Computed values

Crystal & Case & Method & Remark & Doublet–quartet electronic energy gap (ED − EQ) [eV] \\
\hline
gaseous Mo(CO)(NH3)⁻ & quartet, anion of: ammine(carbonyl)molybdenum & r2SCAN-D4//ωB97X-D3(BJ) & the doublet is spin-contaminated, so the true gap may differ much & 0.34 \\
gaseous Mo(NtBu)2⁻ & quartet, anion of: bis(tert-butylimido)molybdenum & r2SCAN-D4//ωB97X-D3(BJ) & the doublet is spin-contaminated, so the true gap may differ much & 0.20 \\
gaseous CoMe2 & name: dimethylcobalt & PBE0-D3(BJ)//ωB97X-D3(BJ) & - & 0.62 \\
gaseous WCl3(NH2)⁻ & quartet, anion of: amidotrichlorotungsten & ωB97M-V//ωB97X-D3(BJ) & the doublet is spin-contaminated, so the true gap may differ much & 0.24 \\
gaseous RhCl3⁻ & quartet, anion of: rhodium trichloride & ωB97M-V//ωB97X-D3(BJ) & a ground state's spin is unsure & 0.05 \\
gaseous Nb(NMe2)3⁻ & quartet, anion of: tris(dimethylamido)niobium & B2GP-PLYP-D3(BJ)//ωB97X-D3(BJ) & a ground state's spin is unsure & 0.19 \\
gaseous Ru(PMe3)⁺ & quartet, cation of: (trimethylphosphine)ruthenium & PBE0-D3(BJ)//ωB97X-D3(BJ) & the doublet is spin-contaminated, so the true gap may differ much & 0.56 \\
gaseous TaClBr2⁻ & quartet, anion of: dibromochlorotantalum & ωB97M-V//ωB97X-D3(BJ) & - & 0.21 \\
gaseous TiI & name: titanium monoiodide & ωB97M-V//ωB97X-D3(BJ) & the doublet is spin-contaminated, so the true gap may differ much & 0.38 \\
gaseous MoClBr3⁻ & quartet, anion of: tribromochloromolybdenum & PBE0-D3(BJ)//ωB97X-D3(BJ) & the doublet is spin-contaminated, so the true gap may differ much & 0.48 \\
gaseous MnO2Cl⁻ & quartet, anion of: chlorodioxomanganese & PBE0-D3(BJ)//ωB97X-D3(BJ) & a ground state's spin is unsure & 0.41 \\
gaseous TaCl2 & name: tantalum dichloride & PBE0-D3(BJ)//ωB97X-D3(BJ) & the doublet is spin-contaminated, so the true gap may differ much; a ground state's spin is unsure & 0.24 \\
gaseous MoBr(CO)2 & name: bromodicarbonylmolybdenum & B2GP-PLYP-D3(BJ)//ωB97X-D3(BJ) & a ground state's spin is unsure & -0.06 \\
gaseous MoCp2F2⁻ & quartet, rearranged, anion of: bis(cyclopentadienyl)difluoromolybdenum & ωB97M-V//ωB97X-D3(BJ) & - & 0.28 \\
gaseous RhCl(OH) & name: chloro(hydroxo)rhodium & r2SCAN-D4//ωB97X-D3(BJ) & the doublet is spin-contaminated, so the true gap may differ much & 0.18 \\
gaseous IrI⁺ & quartet, cation of: iridium monoiodide & PBE0-D3(BJ)//ωB97X-D3(BJ) & the doublet is spin-contaminated, so the true gap may differ much; the ion may have a lower form & 0.47 \\
gaseous Ru(O)H & name: hydridooxoruthenium & PBE0-D3(BJ)//ωB97X-D3(BJ) & the doublet is spin-contaminated, so the true gap may differ much & 0.43 \\
gaseous Ru(NMe2)2⁻ & quartet, anion of: bis(dimethylamido)ruthenium & ωB97M-V//ωB97X-D3(BJ) & a ground state's spin is unsure & 0.07 \\
gaseous NbCl3⁻ & quartet, anion of: niobium trichloride & PBE0-D3(BJ)//ωB97X-D3(BJ) & the doublet is spin-contaminated, so the true gap may differ much & 0.55 \\
gaseous MoCl4(PMe3)⁻ & quartet, anion of: tetrachloro(trimethylphosphine)molybdenum & ωB97M-V//ωB97X-D3(BJ) & the doublet is spin-contaminated, so the true gap may differ much & 0.53 \\
gaseous PdF2⁺ & quartet, cation of: palladium difluoride & PBE0-D3(BJ)//ωB97X-D3(BJ) & a ground state's spin is unsure & 0.13 \\
gaseous Co(SiCl3)⁻ & quartet, anion of: (trichlorosilyl)cobalt & r2SCAN-D4//ωB97X-D3(BJ) & the doublet is spin-contaminated, so the true gap may differ much; a ground state's spin is unsure & 0.02 \\
gaseous RhS & name: rhodium monosulfide & PBE0-D3(BJ)//ωB97X-D3(BJ) & the doublet is spin-contaminated, so the true gap may differ much & 0.23 \\
gaseous Mo(O)HCl⁺ & quartet, rearranged, cation of: chlorohydridooxomolybdenum & PBE0-D3(BJ)//ωB97X-D3(BJ) & - & 0.55 \\
gaseous CoS & name: cobalt monosulfide & ωB97M-V//ωB97X-D3(BJ) & the doublet is spin-contaminated, so the true gap may differ much & 0.44 \\
gaseous FeI(CO)2 & name: dicarbonyliodoiron & B2GP-PLYP-D3(BJ)//ωB97X-D3(BJ) & - & -0.01 \\
gaseous RhI3⁻ & quartet, anion of: rhodium triiodide & B2GP-PLYP-D3(BJ)//ωB97X-D3(BJ) & a ground state's spin is unsure & -0.02 \\
gaseous Zr(MeCp) & name: (methylcyclopentadienyl)zirconium & B2GP-PLYP-D3(BJ)//ωB97X-D3(BJ) & the doublet is spin-contaminated, so the true gap may differ much; a ground state's spin is unsure; an electronic state is unsure & -0.07 \\
gaseous MoCl2(PMe3)2⁺ & quartet, cation of: dichlorobis(trimethylphosphine)molybdenum & PBE0-D3(BJ)//ωB97X-D3(BJ) & a ground state's spin is unsure & 0.08 \\
gaseous RhClBr & name: bromochlororhodium & ωB97M-V//ωB97X-D3(BJ) & - & 0.43 \\
gaseous Nb(NtBu)(OH)⁻ & quartet, anion of: (tert-butylimido)(hydroxo)niobium & ωB97M-V//ωB97X-D3(BJ) & the doublet is spin-contaminated, so the true gap may differ much; a ground state's spin is unsure & -0.01 \\
gaseous WCl2(NH2) & name: amidodichlorotungsten & B2GP-PLYP-D3(BJ)//ωB97X-D3(BJ) & the doublet is spin-contaminated, so the true gap may differ much & 0.43 \\